DFT results

r2SCAN gives a Ga atom (bonded to 4 O; 3.92 Å from the defect) at an O vacancy (charge 0; the missing O was bonded to 4 Zn; nearest metals Zn at 1.6 Å, Zn at 1.8 Å, Zn at 1.8 Å, Zn at 2.9 Å and Zn at 3.1 Å) in amorphous In-Ga-Zn oxide (In:Ga:Zn = 1:3:6) (remark: not checked against measurements; a learned potential made the glass; with the core hole its sign may differ) an initial-state Ga 1s core-level binding energy shift relative to the Ga average in the defect-free film of -0.26 eV and a defect-induced initial-state shift in the Ga 1s binding energy of the same atom of 0.01 eV.
r2SCAN gives a Ga atom (bonded to 4 O; 3.27 Å from the defect) at an O vacancy (charge +2; the missing O was bonded to 3 Ga; nearest metals Ga at 1.7 Å, Ga at 1.9 Å, Ga at 2.5 Å, Ga at 3.3 Å and Zn at 3.3 Å) in amorphous Ga-Zn-O with Ga:Zn = 2:1 (remark: not checked against measurements; a learned potential made the glass; includes a lasting rearrangement of the glass; without the cell's charged background, about 0.2 eV higher per unit of positive charge; with the core hole its sign may differ) an initial-state Ga 1s core-level binding energy shift relative to the Ga average in the defect-free film of 0.58 eV and a defect-induced initial-state shift in the Ga 1s binding energy of the same atom of 0.48 eV.
r2SCAN gives a Ga atom (bonded to 5 O; 3.53 Å from the defect) at an O vacancy holding one H (charge -1; as H on metal; the missing O was bonded to 3 In and 1 Ga; nearest metals Ga at 1.7 Å, In at 2.0 Å, In at 2.4 Å, In at 2.7 Å and In at 2.9 Å) in amorphous In-Ga oxide (In:Ga = 1:1) (remark: not checked against measurements; a learned potential made the glass; the structure isn't a minimum in HSE06; it may ionize in a larger cell; metals trap two of the electrons, and in HSE06 such forms are almost never as stable as charge +1; without the cell's charged background, about 0.2 eV higher per unit of positive charge; with the core hole its sign may differ) an initial-state Ga 1s core-level binding energy shift relative to the Ga average in the defect-free film of -0.18 eV and a defect-induced initial-state shift in the Ga 1s binding energy of the same atom of -0.15 eV.
r2SCAN predicts that a Ga atom (bonded to 4 O; to 5 O without the defect; 2.29 Å from the defect) at an O vacancy holding one H (charge +1; as H on metal; the missing O was bonded to 3 In and 1 Ga; nearest metals In at 2.2 Å, In at 2.2 Å, In at 2.2 Å, Ga at 2.3 Å and Ga at 4.0 Å) in amorphous In-Ga-O with In:Ga = 2:1 (remark: not checked against measurements; a learned potential made the glass; without the cell's charged background, about 0.2 eV higher per unit of positive charge; with the core hole its sign may differ) has an initial-state Ga 1s core-level binding energy shift relative to the Ga average in the defect-free film of 0.13 eV and a defect-induced initial-state shift in the Ga 1s binding energy of the same atom of 0.05 eV.
r2SCAN gives a Ga atom (bonded to 4 O; 3.83 Å from the defect) at an O vacancy holding one H (charge -1; as H on metal; the missing O was bonded to 1 In and 2 Ga; nearest metals Ga at 1.5 Å, In at 1.6 Å, Ga at 2.3 Å, Ga at 3.3 Å and In at 3.4 Å) in amorphous In-Ga-O with In:Ga = 1:2 (remark: not checked against measurements; a learned potential made the glass; metals trap two of the electrons, and in HSE06 such forms are almost never as stable as charge +1; without the cell's charged background, about 0.2 eV higher per unit of positive charge; with the core hole its sign may differ) an initial-state Ga 1s core-level binding energy shift relative to the Ga average in the defect-free film of -0.07 eV and a defect-induced initial-state shift in the Ga 1s binding energy of the same atom of 0.05 eV.
r2SCAN gives a Ga atom (bonded to 4 O and 1 H; to 4 O without the defect; 2.05 Å from the defect) at interstitial H (charge -1; as H on metal; nearest metals Ga at 1.6 Å, Ga at 2.1 Å, Ga at 2.5 Å, Ga at 3.0 Å and Ga at 3.7 Å) in amorphous Ga-Zn oxide (Ga:Zn = 5:1) (remark: not checked against measurements; a learned potential made the glass; usually not the lowest form at this charge; includes a lasting rearrangement of the glass; without the cell's charged background, about 0.2 eV higher per unit of positive charge; with the core hole its sign may differ) an initial-state Ga 1s core-level binding energy shift relative to the Ga average in the defect-free film of -0.21 eV and a defect-induced initial-state shift in the Ga 1s binding energy of the same atom of -0.03 eV.
r2SCAN predicts that a Ga atom (bonded to 4 O; 3.24 Å from the defect) at an O vacancy holding two H (charge 0; as two H on metals; the missing O was bonded to 1 Ga and 2 Zn; nearest metals Ga at 1.9 Å, Zn at 1.9 Å, Zn at 2.1 Å, Zn at 3.1 Å and Ga at 3.3 Å) in non-crystalline In–Ga–Zn oxide with [In]:[Ga]:[Zn] = 1:1:2 (remark: not checked against measurements; a learned potential made the glass; with the core hole its sign may differ) has an initial-state Ga 1s core-level binding energy shift relative to the Ga average in the defect-free film of 0.04 eV and a defect-induced initial-state shift in the Ga 1s binding energy of the same atom of 0.04 eV.
r2SCAN gives a Ga atom (bonded to 5 O; 2.93 Å from the defect) at interstitial H (charge +1; as a hydroxyl; nearest metals Ga at 2.5 Å, In at 2.6 Å, Ga at 2.6 Å, In at 2.7 Å and In at 2.8 Å) in non-crystalline In–Ga–Zn oxide with [In]:[Ga]:[Zn] = 3:2:1 (remark: not checked against measurements; a learned potential made the glass; without the cell's charged background, about 0.2 eV higher per unit of positive charge; with the core hole its sign may differ) an initial-state Ga 1s core-level binding energy shift relative to the Ga average in the defect-free film of -0.08 eV and a defect-induced initial-state shift in the Ga 1s binding energy of the same atom of -0.06 eV.
r2SCAN gives a Ga atom (with a share of the trapped electrons; neighbours O at 1.87, 1.90 and 1.93 Å; nearest metal Zn at 2.69 Å; 1.65 Å from the defect) at an O vacancy (charge 0; the missing O was bonded to 1 In, 1 Ga and 1 Zn; nearest metals Ga at 1.7 Å, Zn at 1.7 Å, In at 2.2 Å, In at 3.0 Å and Zn at 3.3 Å) in amorphous In-Ga-Zn oxide (In:Ga:Zn = 2:1:3) (remark: not checked against measurements; a learned potential made the glass; with the core hole its sign may differ) an initial-state Ga 1s core-level binding energy shift relative to the Ga average in the defect-free film of 0.08 eV and a defect-induced initial-state shift in the Ga 1s binding energy of the same atom of 0.22 eV.
r2SCAN gives a Ga atom (bonded to 4 O; 3.29 Å from the defect) at an O vacancy (charge +2; the missing O was bonded to 3 Ga; nearest metals Ga at 2.4 Å, Ga at 2.7 Å, Ga at 2.9 Å, Ga at 3.3 Å and Ga at 3.5 Å) in amorphous In-Ga-Zn oxide (In:Ga:Zn = 1:4:1) (remark: not checked against measurements; a learned potential made the glass; without the cell's charged background, about 0.2 eV higher per unit of positive charge; with the core hole its sign may differ) an initial-state Ga 1s core-level binding energy shift relative to the Ga average in the defect-free film of -0.10 eV and a defect-induced initial-state shift in the Ga 1s binding energy of the same atom of 0.02 eV.
r2SCAN predicts that a Ga atom (bonded to 5 O; 2.95 Å from the defect) at an O vacancy with two H 3.9 and 4.1 Å away (charge 0; as two H on metals; the missing O was bonded to 3 Ga; the metals nearest to the vacant site are Ga at 2.1 Å, Ga at 2.1 Å, Ga at 2.8 Å, Ga at 2.9 Å and Ga at 2.9 Å) in amorphous In-Ga-O with In:Ga = 1:5 (remark: not checked against measurements; a learned potential made the glass; includes a lasting rearrangement of the glass; with the core hole its sign may differ) has an initial-state Ga 1s core-level binding energy shift relative to the Ga average in the defect-free film of -0.09 eV and a defect-induced initial-state shift in the Ga 1s binding energy of the same atom of -0.12 eV.
r2SCAN predicts that a Ga atom (neighbours O at 1.82, 1.88 and 1.94 Å; H at 1.55 Å; nearest metal In at 2.75 Å; 1.55 Å from the defect) at interstitial H (charge -1; as H on metal; nearest metals Ga at 1.6 Å, In at 2.3 Å, In at 3.0 Å, Ga at 3.4 Å and In at 3.5 Å) in amorphous In-Ga-O with In:Ga = 3:1 (remark: not checked against measurements; a learned potential made the glass; usually not the lowest form at this charge; includes a lasting rearrangement of the glass; without the cell's charged background, about 0.2 eV higher per unit of positive charge; with the core hole its sign may differ) has an initial-state Ga 1s core-level binding energy shift relative to the Ga average in the defect-free film of -0.04 eV and a defect-induced initial-state shift in the Ga 1s binding energy of the same atom of -0.30 eV.